First-principles data

- Al16Ti7RuO40 (Fmm2): r2SCAN meta-GGA (remark: the magnetic order is undecided) magnetization M 0.03 μB per atom
- Hg2Cd (I4/mmm): r2SCAN meta-GGA magnetization M 0.00 μB per atom